Computed values

stannite HgCu₂GeS₄ in I4̄2m, missing germanium atom (v_Ge), Δμ at the growth limit of lowest defect ΔH_f by r2SCAN with HSE06 band edges (remark: further charges may be stable) => formation energy at the VBM for charge state +2 2.36 eV, formation energy at the VBM for charge state +1 2.76 eV, formation energy at the VBM for charge state 0 3.00 eV, formation energy at the VBM for charge state -1 3.77 eV, formation energy at the VBM for charge state -2 4.30 eV, formation energy at the VBM for charge state -3 5.64 eV
CaZn(CO3)2 in R-3, Li on Zn's site, in the growth that favours it most by r2SCAN with HSE06 band edges (remark: further charges may be stable) => formation energy at the VBM for charge state 0 1.18 eV, formation energy at the VBM for charge state -1 2.63 eV
alpha-quartz-type gallium arsenate in P3₁21, arsenic self-interstitial (Asᵢ), Δμ at the growth limit of lowest defect ΔH_f by r2SCAN with HSE06 band edges (remark: further charges may be stable) => formation energy at the VBM for charge state +3 -4.83 eV, formation energy at the VBM for charge state +2 -2.04 eV, formation energy at the VBM for charge state +1 1.21 eV, formation energy at the VBM for charge state 0 6.46 eV
CuYTe₂ in P3m1, yttrium on the copper site (Y_Cu), Δμ at the growth limit of lowest defect ΔH_f by r2SCAN+rVV10 with HSE06 band edges (remark: further charges may be stable) => formation energy at the VBM for charge state +2 0.87 eV, formation energy at the VBM for charge state +1 1.45 eV